Computed values

W at the Rh(111)/TaN(0001) coincidence interface with Ta-terminated WC-type TaN, most stable site, one solute atom per 1.00 nm², matched at 16:13 surface cells, rotated by 13.9°, TaN strained by 1.5% and 1.5% | r2SCAN (remark: an idealized interface, with no sites tried inside the TaN) | shortest W-Rh distance from the solute 2.65 Å | Bader charge on the W solute atom 1.15 e | Voronoi cell volume of the W solute 13.6 Å³